Calculations on polar orthorhombic (Pca21) ZrO2 with In on 12.5% of the cation sites and Ta on 12.5% of the cation sites (stress-free, one quasi-random Zr24In4Ta4O64 cell, uniform polarization reversal with oxygen crossing the cation planes, through Pbcm) with PBEsol (remark: the same calculation in r2SCAN+rVV10 missed its lab check; real films switch at far lower fields) yield an Ec (intrinsic, max. path slope, forward) of 16.3 MV/cm and a backward-switching intrinsic Ec, from the steepest gradient of the energy–polarization path of 14.3 MV/cm. Calculations on (CH3)3CN* + O* -> CH3C(CH2)(CH3)N* + OH* on Mo (110) with r2SCAN+rVV10//rev-vdW-DF2 (remark: the same calculation in rev-vdW-DF2 missed its lab check) yield an Ea relative to separately adsorbed reactants of 1.62 eV.